First-principles data

At the r²SCAN level, the Al_{Zn}–Na_{Zn} center in zinc-blende ZnS (F-43m) (charge 0, Cs symmetry, local vibrational mode: the 2nd highest of 5 found about its light atoms, mainly a stretch of S-Al) (remark: the defect has a further local mode, which wasn't calculated) shows a fraction of the mode's kinetic energy localized on the defect's Al atom of 0.57, a squared amplitude of the normalised mass-weighted eigenvector on one S atom at a distance of 2.27 Å from the defect Al of 0.30, a fraction of the mode's kinetic energy on an S atom 2.29 Å from the defect's Al (larger fraction of 2 such atoms) of 0.05, a fraction of the mode's kinetic energy on an S atom 2.29 Å from the defect's Al (smaller fraction of 2 such atoms) of 0.04 and a tilt of the defect Al atom's oscillation direction away from ⟨111⟩ of 13 °.
At the GGA-PBEsol level, a single Cl adatom on Au(111) (remark: not checked against measurements) shows an adatom adsorption energy, E_ads = E(slab+atom) − E(slab) − E(atom) of -2.730 eV.